## amorphous In-Ga-Zn-O (In:Ga:Zn = 1:4:1), O atom (bonded to 3 Ga; 3.49 Å from the defect) at interstitial H (charge -1; as a hydroxyl; nearest metals Ga at 2.5 Å, Ga at 2.7 Å, In at 2.7 Å, In at 2.7 Å and Zn at 2.8 Å)
HSE06 on r2SCAN geometries results
remark: such values missed their lab check; a learned potential made the glass; metals trap two of the electrons, and in HSE06 such forms are almost never as stable as charge +1; includes a lasting rearrangement of the glass
¹⁷O quadrupolar coupling constant C_Q: 6.06 MHz

## a-InZnO (In:Zn = 1:5), O atom (bonded to 2 In and 2 Zn; 2.83 Å from the defect) at interstitial H (charge +1; as a hydroxyl; nearest metals Zn at 2.4 Å, Zn at 2.5 Å, Zn at 2.5 Å, Zn at 2.6 Å and Zn at 2.6 Å)
HSE06 on r2SCAN geometries results
remark: such values missed their lab check; a learned potential made the glass; includes a lasting rearrangement of the glass
¹⁷O quadrupolar coupling constant C_Q: 3.94 MHz

## a-GaZnO (Ga:Zn = 5:1), O atom (bonded to 3 Ga; to 2 Ga and 1 Zn without the defect; 3.01 Å from the defect) at an O vacancy (charge +2; the missing O was bonded to 3 Ga; nearest metals Ga at 2.6 Å, Ga at 2.7 Å, Ga at 2.8 Å, Ga at 3.0 Å and Ga at 3.4 Å)
LAK on r2SCAN geometries results
remark: such values missed their lab check; a learned potential made the glass
¹⁷O quadrupolar coupling constant C_Q: 4.10 MHz

## amorphous In-Ga-Zn oxide (In:Ga:Zn = 1:2:1), O atom (bonded to 3 In and 1 Ga; 2.78 Å from the defect) at an O vacancy with two H 2.2 and 4.7 Å away (charge +2; as one H on metal and a hydroxyl; the missing O was bonded to 2 In, 1 Ga and 1 Zn; the metals nearest to the vacant site are Zn at 2.0 Å, Ga at 2.1 Å, In at 2.5 Å, In at 2.9 Å and Ga at 3.2 Å)
LAK on r2SCAN geometries results
remark: such values missed their lab check; a learned potential made the glass
¹⁷O quadrupolar coupling constant C_Q: 1.77 MHz

## a-InGaO (In:Ga = 1:5), O atom (bonded to 3 In and 1 Ga; 3.08 Å from the defect) at interstitial H (charge -1; as H on metal; nearest metals Ga at 1.6 Å, Ga at 1.9 Å, Ga at 2.6 Å, Ga at 2.9 Å and Ga at 3.0 Å)
HSE06 on r2SCAN geometries results
remark: such values missed their lab check; a learned potential made the glass; usually not the lowest form at this charge
¹⁷O quadrupolar coupling constant C_Q: -2.96 MHz

## amorphous In-Ga-Zn-O (In:Ga:Zn = 2:1:3), O atom (bonded to 2 In, 1 Ga and 1 Zn; to 2 In, 1 Ga and 2 Zn without the defect; 2.77 Å from the defect) at an O vacancy holding one H (charge -1; as H on metal; the missing O was bonded to 1 In and 2 Zn; nearest metals Zn at 1.2 Å, In at 1.8 Å, Zn at 2.0 Å, Zn at 3.2 Å and Zn at 3.3 Å)
r2SCAN results
remark: such values missed their lab check; a learned potential made the glass; it may ionize in a larger cell; metals trap two of the electrons, and in HSE06 such forms are almost never as stable as charge +1
¹⁷O quadrupolar coupling constant C_Q: -1.23 MHz
electric field gradient asymmetry parameter: 0.84

## a-InGaO (In:Ga = 1:2), O atom (bonded to 2 In and 1 Ga; 2.47 Å from the defect) at an O vacancy (charge +2; the missing O was bonded to 2 In and 1 Ga; nearest metals In at 2.2 Å, In at 2.3 Å, Ga at 2.8 Å, Ga at 3.3 Å and Ga at 3.5 Å)
LAK on r2SCAN geometries results
remark: such values missed their lab check; a learned potential made the glass; includes a lasting rearrangement of the glass
¹⁷O quadrupolar coupling constant C_Q: 6.33 MHz

## amorphous In-Ga-Zn oxide (In:Ga:Zn = 1:3:6), O atom (bonded to 1 In and 2 Ga at 1.86 to 2.09 Å), defect-free, quenched sample 7
LAK on r2SCAN geometries results
remark: such values missed their lab check; a learned potential made the glass
¹⁷O quadrupolar coupling constant C_Q: 5.27 MHz